First-principles data

Crystal	Case	Theory	Remark	Quadrupole coupling C_Q of ¹⁷O [MHz]
a-InGaZnO4	O atom (bonded to 1 In, 1 Ga and 1 Zn; 3.03 Å from the defect) at an O vacancy holding two H (charge 0; as two H on metals; the missing O was bonded to 2 Ga and 1 Zn; nearest metals Ga at 1.7 Å, Ga at 1.9 Å, Zn at 2.0 Å, Zn at 3.8 Å and In at 3.9 Å)	HSE06 on r²SCAN geometries	such values missed their lab check; a learned potential made the glass	4.88